Computed values

According to TPSS, B3 BeS (+2% (001) biaxial strain) has a mean electron effective mass of 0.37 electron masses. According to PBEsol+D3, H₅AsCl₂ (Imm2, orthorhombic) has a mean electron effective mass of 0.53 electron masses. According to mTASK, CsRbPtH₄ (I4̄m2, tetragonal) has a mean electron effective mass of 0.88 electron masses. At the HSE06+D3 level, Ge₈H₁₉AlCl₂N₂ (P2₁, monoclinic) shows a mean electron effective mass of 1.61 electron masses. According to LDA, NaHCl2 (Pnnm) (+4.5% uniaxial strain along [010], other dimensions held) has a mean electron effective mass of 0.42 electron masses. At the r2SCAN level, ScAgO₂ (P6₃/mmc, hexagonal) (same cell size and shape as LuAgO₂) shows a mean electron effective mass of 0.59 electron masses. According to AM05, Li₃AgAl₄O₈ (R3̄m, rhombohedral) has a mean electron effective mass of 0.67 electron masses. According to PBEsol, InSc4N5 (I4/m) has a mean electron effective mass of 0.55 electron masses.